{"formula": "ordered ZnS0.25Se0.5Te0.25", "sg": "Amm2, No. 38", "xc": "HSE", "calculated electronic band gap [eV]": 1.59}
{"formula": "Co4Pt4Ni intermetallic", "sg": "I4/mmm, No. 139", "xc": "DFT-LDA", "calculated electronic band gap [eV]": 0.00}
{"formula": "ordered Ba0.25Sr0.75CdSbBr", "sg": "Pm, No. 6", "xc": "r²SCAN", "calculated electronic band gap [eV]": 0.66}
{"formula": "Ca2MgWO6", "sg": "P21/c", "case": "(010) surface, 11.1 Å film", "xc": "AM05", "calculated electronic band gap [eV]": 2.41}
{"formula": "iridium indium oxide IrInO4", "sg": "P2/c, No. 13", "case": "(001) slab, 7.9 Å film", "xc": "HISS+SOC", "remark": "doubtful", "calculated electronic band gap [eV]": 1.61}
{"formula": "titanium germanide Ti3Ge", "sg": "Cmcm, No. 63", "case": "(001) slab, 9.1 Å film", "xc": "r²SCAN+SOC", "calculated electronic band gap [eV]": 0.00}
{"formula": "Mg2Ag2In intermetallic", "case": "(100) thin film, about 8 Å thick (on the ordered crystal's own axes), with Hg for the outermost Ag", "xc": "PBEsol+D3(BJ)", "calculated electronic band gap [eV]": 0.00}
{"formula": "YHBrI", "sg": "R3m", "case": "sheet, 3 layers", "xc": "DFT-LDA", "calculated electronic band gap [eV]": 2.88}
{"formula": "In4PAsSb2", "sg": "P3m1", "case": "(11-20) surface, 4.4 Å film", "xc": "HSE", "calculated electronic band gap [eV]": 2.23}
{"formula": "Mg4AlSn intermetallic", "sg": "P4/mmm, No. 123", "case": "(101) slab, 11.6 Å film", "xc": "HSE", "calculated electronic band gap [eV]": 0.00}
{"formula": "lead cadmium tin selenide Pb2CdSnSe4", "sg": "R3m, No. 160", "case": "(11-20) slab, 8.4 Å film", "xc": "DFT-LDA", "calculated electronic band gap [eV]": 0.92}
{"formula": "BiO8SbV2", "sg": "Pnc2, No. 30", "xc": "SCAN", "calculated electronic band gap [eV]": 2.34}
{"formula": "cesium copper antimonide Cs5CuSb2", "sg": "R-3m, No. 166", "case": "(11-20) slab, 9.5 Å film", "xc": "HSEsol", "calculated electronic band gap [eV]": 0.52}
{"formula": "ordered Sr0.5Ca0.5Mg4Ge3", "sg": "I4/mmm, No. 139", "xc": "HSE03", "calculated electronic band gap [eV]": 0.00}
{"formula": "ordered ScTa0.5Nb0.5Ge", "sg": "P-4m2, No. 115", "case": "(001) slab, 14.7 Å film", "xc": "HSEsol", "calculated electronic band gap [eV]": 0.00}
{"formula": "BiP2SbSn2Zn2", "sg": "P1, No. 1", "xc": "HSE", "calculated electronic band gap [eV]": 0.61}